First-principles data

[transition-state theory on r2SCAN+rVV10] a single Ru adatom on Mo(110) with Mg in a quarter of its top layer (remark: not checked against measurements; the added element's arrangement is assumed): jump rate per path along the easiest diffusion direction at 25 °C = 1.1e-17 s⁻¹, jump rate per path along the easiest diffusion direction at 100 °C = 8.5e-12 s⁻¹, jump rate per path along the easiest diffusion direction at 250 °C = 4.5e-05 s⁻¹, jump rate per path along the easiest diffusion direction at 400 °C = 0.24 s⁻¹
[r2SCAN + T-matrix and Boltzmann transport] magnesium oxide (MgO) [Fm-3m], Li atom occupying a Mg lattice site (LiMg), -1 charge state, excluding phonon scattering by free carriers (remark: this method missed its lab check on dopants that give free carriers; the defect's scattering is probably a little low): κph (T = 300 K, n_def = 1 × 10¹⁷ cm⁻³) = 53.8 W m-1 K-1, lattice thermal conductivity at room temperature for a defect concentration of 1 × 10¹⁸ cm⁻³ = 53.7 W m-1 K-1, phonon contribution to the thermal conductivity at room temperature with 1 × 10¹⁹ defects per cm³ = 53.2 W m-1 K-1, lattice thermal conductivity at room temperature for a defect concentration of 1 × 10²⁰ cm⁻³ = 49.2 W m-1 K-1, lattice thermal conductivity (LTC) with 1 × 10^21 defects/cm^3 at room temperature = 34.3 W m-1 K-1